Calculated properties

An O atom (bonded to 1 In and 2 Ga at 1.85 to 2.17 Å) in non-crystalline In-Ga oxide of metal composition In:Ga = 1:2 (undefected host, quenched structure no. 4) was studied in HSE06 on r2SCAN geometries (remark: such values missed their lab check; a learned potential made the glass), where its quadrupole coupling C_Q of ¹⁷O equals 5.35 MHz.

a near-interfacial V_Ge center in a GeO2-on-Ge(001) stack (5.1 Å into Ge from interface 1, 4-fold Ge-coordinated site) was studied in HSE06 (remark: one site in one model; not converged with the cell's size; this method missed its lab check), where its effective correlation energy U (charge 0) equals 0.54 eV, its effective correlation energy U (charge -1) equals 0.08 eV and its effective correlation energy U (charge -2) equals 0.56 eV.

The band of the skeletal bend at Si bonded to two C, N and O (mixed with the antisymmetric Hf-O stretch of O bonded to two Hf and Si; the higher in wavenumber of 2 such; one mode per cell) at the reacting site after the step SiMe2(NMe2)2 → SiMe2(NMe2)* + NMe2* on (-111)-oriented monoclinic HfO2 with a bare surface (simulation cell of 1.3 nm²) was studied in PBEsol (remark: such values missed their lab check in r2SCAN+rVV10; the product may have lower forms; less sure, as it couples to atoms that were held), where its harmonic wavenumber equals 467 cm-1.

The band of the antisymmetric C-H stretch of CH3 bonded to N (the higher in wavenumber of 2 such; 11 modes per cell) at the reacting site after the step Hf(NMe2)4 → Hf(NMe2)3* + NMe2* on unpassivated Ge(100) reconstructed into asymmetric dimers with p(2×2) periodicity (simulation cell of 1.3 nm²) was studied in rev-vdW-DF2 (remark: the product may have lower forms), where its harmonic wavenumber (intensity-weighted mean) equals 2966 cm-1.